interstitial Na atom in amorphous hydrogenated silicon carbonitride, a-SiCN:H, containing 39 at.% H, net charge 0, mean of the cells / HSE06 on r²SCAN geometries (remark: not checked against measurements; the glass is a bond-switching model; charge or spin leaves the guest in some cells) / barrier to migrate 10 Å from its lowest site 0.90 eV
Ru(CO)5 adsorbed on Ru/Si-terminated CsCl-type RuSi(110) / RPBE//rev-vdW-DF2 (remark: the same calculation in rev-vdW-DF2 missed its lab check) / adsorption energy (negative if bound) -0.44 eV / formation energy (against Ru(s), CH4(g), H2O(g) and H2(g)) 9.97 eV
polar orthorhombic (Pca21) ZrO2 with Al on 6.25% of the cation sites and W on 3.12% of the cation sites, unstressed, disorder represented by a single Zr29Al2WO64 quasirandom cell / r2SCAN / mean static permittivity (at fixed strain) 29.6 / static permittivity along the long axis a (at fixed strain) 20.8 / static permittivity along b (at fixed strain) 31.3 / static permittivity along the polar axis c (at fixed strain) 36.8
ZnEt2 adsorbed on amorphous SiO2 with 2.1 OSiMe3 and 2.1 OH per nm², molecularly adsorbed at 0.69 per nm² / r²SCAN+rVV10 (remark: one small patch, and a learned potential made the glass; the surface is metastable, as it has a lower form) / net Bader charge on the adsorbate 0.00 e / vacuum level shift on adsorption 0.16 eV
gaseous LaI3, name: lanthanum triiodide / ωB97M-V//ωB97X-D3(BJ) / vertical ionization energy 9.59 eV
isolated system of one neutral neon atom and one neutral arsenic atom, lowest state identified, spin-unrestricted SCF / scalar-relativistic r²SCAN / expectation value of S² (0.45 Å apart) 0.76 / expectation value of S² (0.5 Å apart) 0.76 / expectation value of S² (0.6 Å apart) 0.76 / expectation value of S² (0.7 Å apart) 0.76 / expectation value of S² (0.8 Å apart) 0.76 / expectation value of S² (0.9 Å apart) 0.76
Al3Ni (space group #62), Al-rich by 0.2 at.% / RPBE + dilute-defect thermodynamics (remark: the same calculation in r2SCAN missed its lab check on diffusion in compounds) / effective activation energy at 300 °C of diffusion by the Al vacancy, formation plus migration (along a) 2.20 eV / effective activation energy at 300 °C of diffusion by the Al interstitial, formation plus migration (along a) 2.17 eV / effective activation energy at 300 °C of diffusion by the Ni interstitial, formation plus migration (along a) 3.30 eV
amorphous WO3 with 4.1 OH/nm² (model of the native oxide on W), reaction Si(nPr)(OMe)3 → Si(nPr)(OMe)2* + OMe* (Si(nPr)(OMe)3 = trimethoxy(propyl)silane), A = 1.46 nm² per cell / r²SCAN+rVV10 (remark: not checked against measurements; one patch of a glass that a learned potential made) / reaction energy (from the separated reactants to the adsorbed products) -1.35 eV